r2SCAN meta-GGA predicts that tetragonal BaLaAlTiO6 (#131) has a calculated band gap Eg of 3.20 eV.
HSE06 hybrid DFT predicts that pyrochlore Eu2Hf2O7 has a calculated band gap Eg of 3.02 eV.
r2SCAN meta-GGA predicts that Ti2FeCo5 (P4/mmm) has a calculated band gap Eg of 0.00 eV.
HSE06 hybrid DFT gives monoclinic Hf2O3S (#14) a calculated band gap Eg of 3.11 eV.
r2SCAN+rVV10 gives Cs3AuI2 (Amm2) a calculated band gap Eg of 2.66 eV.
HSE06 hybrid DFT gives TiSnBO3N (P3) a calculated band gap Eg of 2.50 eV.
HSE06 hybrid DFT gives orthorhombic Cs2ZnTe2 (#49) a calculated band gap Eg of 2.93 eV.
r2SCAN meta-GGA predicts that tetragonal Rh4Al3Sn2 (#139) has a calculated band gap Eg of 0.00 eV.